Formula & Symmetry & Theory & Static dielectric constant \\
\hline
Sn$_2$HgMgP$_4$ & I-4 & r2SCAN and r2SCAN+rVV10 & 13.8 \\
perovskite copper(II) selenite & Pnma & r2SCAN and HSE06 & 9.9 \\